Q: What does r²SCAN+rVV10 give for the etch step (*O)3Si(CH3) + Cl(g) → (*O)3Si(CH2•) + HCl(g) (Cl• taking H) on low-cristobalite SiO₂(101) carrying 4.9 single silanol (≡Si–OH) sites per nm² (A_cell = 1.63 nm²) (remark: charges from the smooth valence density)?
A: The atoms-in-molecules charge on the reacting carbon atom in the transition structure is -0.81 e, the atoms-in-molecules charge on the reacting hydrogen atom in the transition structure is 0.27 e and the atoms-in-molecules charge on the reacting chlorine atom in the transition structure is -0.36 e.